{"formula": "ZrC", "sg": "Fm3̄m", "case": "Zn_C, rich limits from the elemental reference phases or the onset of spontaneous vacancy formation, neglecting secondary compound phases", "xc": "DFT (r2SCAN)", "remark": "not checked against measurements", "Zn impurity formation energy in the Zr-rich limit, referenced to bulk Zn [eV]": 2.15, "Zn impurity formation energy in the C-rich limit, referenced to bulk Zn [eV]": 3.29}
{"formula": "Ta substituting for Al at the Σ5 (310)[001] symmetric tilt grain boundary in θ-CuAl2", "case": "solute concentration per unit boundary area: 1.1 nm⁻²", "xc": "PBEsol + Landauer transport", "remark": "the same calculation in r2SCAN missed its lab check on pure metals' clean boundaries; may include another fault beside the boundary; may not be converged", "change in specific resistance relative to the clean grain boundary [fΩ m²]": 0.222, "area-normalized resistance [fΩ m²]": 0.669, "mean reflection coefficient for electrons [%]": 39.0, "Landauer conductance per unit area [×10¹⁵ S/m²]": 0.5834}
{"formula": "monoclinic ZrO₂", "sg": "P2₁/c", "case": "F_O, 3-coordinate O site, mean O–Zr bond length 2.09 Å, spin-only moments 0 μB (charge +1) and 1 μB (charge 0)", "xc": "hybrid DFT (HSE06)", "remark": "the host also self-traps holes; such energies were too low in their lab check", "vertical emission energy for radiative hole capture at charge state 0 [eV]": 4.26}
{"formula": "corundum (Al₂O₃)", "case": "Taᵢ, total magnetic moment 1 μB for q = +4 and 0 μB for q = +3", "xc": "DD-r²SCAN", "remark": "the same atoms are lower as another defect; a lower electronic state was found; an unsure charge correction; one vibration describes it poorly; such barriers missed their lab check, and real ones can be far lower", "ΔEb for e⁻ capture (Marcus), initial charge state +4 [eV]": 1.30, "nonradiative hole capture barrier in the Marcus approximation, charge state +3 before capture [eV]": 0.92}
{"formula": "interstitial H near the interface of pseudomorphic Al0.5Ga0.5N on GaN(0001)", "case": "5.3 Å into the GaN from interface 1, the Ga face, (0001), of GaN against Al0.5Ga0.5N, bonded to 1 N at charge +1, bonded to 3 Ga at charge -1, Fermi level at the VBM of GaN, against H2 molecules", "xc": "HISS", "remark": "one site in one model; not checked against measurements", "defect formation energy in charge state 0 [eV]": 3.14, "defect formation energy in charge state -1 [eV]": 5.57}
{"formula": "pristine Cu(111)", "case": "C atom (bonded to 3 H and S; one of 2 alike) of intact adsorbed Me2S2, areal coverage of 1.14 per square nanometer", "xc": "r²SCAN ΔSCF on r²SCAN+rVV10 geometries", "remark": "not checked against measurements; at best metastable, as a reacted form is lower", "core-level C 1s binding-energy shift (relative to C bonded to 3 H and S in gaseous Me2S2, after adding the adsorbate-free surface's work function) [eV]": -0.70, "initial-state part of the C 1s shift (relative to C bonded to 3 H and S in gaseous Me2S2, after adding the adsorbate-free surface's work function) [eV]": 1.64, "final-state (screening) part of the C 1s shift (relative to C bonded to 3 H and S in gaseous Me2S2, after adding the adsorbate-free surface's work function) [eV]": -2.34}
{"formula": "O vacancy with added H and OH near the interface of GeO2 on Ge(001)", "case": "depth in a-GeO₂ = 0.4 Å, relative to interface 1", "xc": "TASK", "remark": "one site in one model; shallow levels aren't counted; a lower structure may be missing", "charge state stable for all Fermi levels in the Ge band gap [e]": 0.00}
{"formula": "transition state for gas-phase ligand exchange between SnCl₂ and SiH(CH₃)₃ to give SnHCl and SiCl(CH₃)₃", "case": "along the singlet reaction coordinate", "xc": "ωB97X-D3(BJ)", "imaginary frequency ν‡ (absolute value) [cm-1]": 212, "internuclear distance R(Sn–Si) of the additional bond between the two reactant fragments [Å]": 3.27, "Mayer bond order for the additional inter-reactant Sn-Si bond": 0.17, "sum of Hirshfeld charges on the atoms of the first reactant [e]": -0.06}
{"formula": "amorphous In-Zn oxide (In:Zn = 1:1)", "case": "O atom (bonded to 1 In and 3 Zn; 3.06 Å from the defect) at an O vacancy (charge 0; the missing O was bonded to 3 In; nearest metals In at 2.0 Å, In at 2.3 Å, In at 2.6 Å, Zn at 3.2 Å and Zn at 3.3 Å)", "xc": "LAK on r²SCAN geometries", "remark": "such values missed their lab check; a learned potential made the glass; it may ionize in a larger cell", "oxygen-17 quadrupolar coupling C_Q [MHz]": -2.25}
{"formula": "β-ZrF₄(100) bearing one additional ZrF₄ unit", "case": "ligand transfer F* + TiCl4 → Cl* + TiFCl3, which hands Cl to the added Zr atom (originally bonded to 6 F; already with 1 Cl in place of as many F), 1.54 nm² surface cell", "xc": "ωB97M-V//r²SCAN+rVV10", "remark": "r2SCAN+rVV10 missed its lab check on barriers; a higher saddle may lie on the way; a lower path may exist; the saddle may be that of another motion", "intrinsic activation energy (relative to the adsorbed reactant) [eV]": 0.23, "energy of the transition state relative to the isolated reactants [eV]": -0.90, "reverse barrier (from the adsorbed state) [eV]": 0.08, "overall activation barrier including product desorption (maximum energy increase from any state to a subsequent one) [eV]": 1.20}
{"formula": "diffusion of the pair of substitutional Ge and a vacancy on Al sites along the Σ5 (310)[001] symmetric tilt grain boundary in L12 Al3Sc", "xc": "DFT (r2SCAN)", "remark": "not checked against measurements", "migration barrier along [001] [eV]": 1.65, "migration barrier along [13̄0] [eV]": 2.42, "excess migration barrier over bulk for the easiest direction [eV]": 0.43, "migration barrier in the easiest direction minus the bulk's, plus the segregation energy [eV]": -1.22}
{"formula": "amorphous mixed oxide of indium, gallium and zinc in the atomic proportions 1:2:1", "case": "O atom (bonded to 1 In and 2 Ga; 3.20 Å from the defect) at an O vacancy (charge +2; the missing O was bonded to 1 In, 1 Ga and 1 Zn; nearest metals Zn at 2.5 Å, In at 2.8 Å, Ga at 2.9 Å, Ga at 3.2 Å and Zn at 3.3 Å)", "xc": "HSE06 on r²SCAN geometries", "remark": "such values missed their lab check; a learned potential made the glass", "oxygen-17 quadrupolar coupling C_Q [MHz]": 6.57}
{"formula": "amorphous In-Ga-Zn oxide (In:Ga:Zn = 2:3:1)", "case": "O atom (bonded to 1 In and 2 Ga; 2.68 Å from the defect) at an O vacancy with one H 3.0 Å away (charge -1; as H on metal; the missing O was bonded to 2 Ga and 1 Zn; the metals nearest to the vacant site are Zn at 1.8 Å, In at 2.0 Å, In at 2.5 Å, Ga at 3.3 Å and Ga at 3.5 Å)", "xc": "DFT (r2SCAN)", "remark": "such values missed their lab check; a learned potential made the glass; metals trap two of the electrons, and in HSE06 such forms are almost never as stable as charge +1; includes a lasting rearrangement of the glass", "oxygen-17 quadrupolar coupling C_Q [MHz]": 5.26, "EFG asymmetry parameter η": 0.74}
{"formula": "β-Si₃N₄(0001) surface terminated with 6.0 NH₂ and 6.0 NH per nm²", "case": "band of the twist of NH2 bonded to Hf and Si (mixed with the rock of NH2 bonded to Hf and Si; one mode per cell) at the reacting site after the step N-Hf(NH2)(NEtMe)2* + NH3 → N-Hf(NH2)2(NEtMe)* + HNEtMe (earlier: Hf(NEtMe)4 binds at N-H and loses NEtMe as HNEtMe, then NH3 replaces the grafted group's NEtMe with NH2, releasing HNEtMe), cell area 1.5 nm²", "xc": "DFT (PBEsol)", "remark": "not checked against measurements; the product may have lower forms; rough, from few k-points", "in-plane infrared intensity Ix + Iy per cell [km/mol]": 220}
{"formula": "the reaction 1/2 [RhCl(CO)2]2(g) + 1/6 (CH3)2NNH2(g) → Rh(s) + 1/3 HCN(g) + 2 CO(g) + HCl(g)", "xc": "r²SCAN+rVV10//rev-vdW-DF2", "remark": "this method missed its lab check, putting depositions too far uphill", "free energy of reaction, ΔGr, at 200 °C and a partial pressure of 1 bar for each gas [eV]": 0.35, "free energy of reaction, ΔGr, at 300 °C and a partial pressure of 1 bar for each gas [eV]": -0.02, "free energy of reaction, ΔGr, at 400 °C and a partial pressure of 1 bar for each gas [eV]": -0.39}
{"formula": "O vacancy with extra H and F, near the a-SiO₂/a-InGaZnO₄ interface", "case": "depth in a-SiO₂ = 1.6 Å, relative to interface 1", "xc": "hybrid DFT (HSE06)", "remark": "one site in one model; not checked against measurements", "fixed-charge (q = 0) binding energy relative to free H and F atoms, positive if bound [eV]": 7.59}